Calculated properties

1. MoBr4/N2H4 thermal ALD process for Mo on Mo(110), doses: 10 Pa for 2 s then 100 Pa for 10 s, with 5 s purges: a mean-field microkinetic model on rev-vdW-DF2 (worse than guessing on published processes) (remark: this model missed its lab check; saturation is unsure, as dense layers rebuild the surface; no growth of Mo, with solid MoN favoured; that may be false, as this functional puts deposition too far uphill; not yet steady) net Mo GPC at 100 °C 0.00 atoms/nm²